compound; case; method; remark; zinc-67 quadrupolar coupling C_Q [MHz]
amorphous InGaZnO4; "Zn atom (bonded to 5 O; 2.47 Å from the defect) at an O vacancy (charge +2; the missing O was bonded to 1 In, 1 Ga and 2 Zn; nearest metals Zn at 1.9 Å, Ga at 2.4 Å, Zn at 2.5 Å, In at 2.6 Å and Ga at 3.4 Å)"; HSE06 on r2SCAN geometries; "such values missed their lab check; a learned potential made the glass; includes a lasting rearrangement of the glass"; 11.4